DFT results

formula	symmetry	case	functional	remark	substitutional energy [eV]
InGa$_2$PAs$_2$	Cm, monoclinic	substitutional sulfur impurity at the arsenic site (S$_\text{As}$) (next to 3 Ga and 1 In), 1 in 12	SOGGA	doubtful: it includes the strain energy of another functional's geometry	0.2